First-principles data

CsGaS2-mC16 (C2/c) by r²SCAN+rVV10 → bulk modulus K 19 GPa
Li3TaTe4 (P-43m) by DFT-r2SCAN → bulk modulus K 8 GPa